When a N atom occupying an As lattice site in Ga7AlAs8 (F-43m) (ordered-alloy host, Wyckoff position 16e, coordinated by 1 Al and 3 Ga (mean bond length 2.45 Å)) is calculated with r2SCAN meta-GGA, the Q_Bader(N), q = 0 is -1.76 e.

We ran r2SCAN+rVV10 on N in an interstitial position in 2H-MoTe2 and found that its Q_Bader(N), q = +1 is -1.10 e, its Q_Bader(N), q = 0 is -1.13 e and its Q_Bader(N), q = -1 is -1.35 e.